DFT-r2SCAN gives PrNiZn [P-62m] (remark: 4f levels left out) a calculated energy gap of 0.00 eV.
DFT-HSE06 predicts that Sr3SbI3 [Pm-3m] has a calculated energy gap of 1.93 eV.